Q: What does r²SCAN+U give for Mn2FeF6 [P42/mnm]?
A: The electron mass m* in the basal (ab) plane is 0.54 m0 and the effective electron mass in the c direction is 0.50 m0.